Simulation summary

NbNi2Si2 (I4/mmm, #139), Co_{Ni} center, 1 in 10 / hybrid DFT (HSE06) / density of states within about 0.4 eV of the Fermi level: 0.278 states/eV per atom / spin polarisation near the Fermi level: -7.79 % / net spin moment of the cell: 3.011 μB / largest spin moment on one atom: 1.509 μB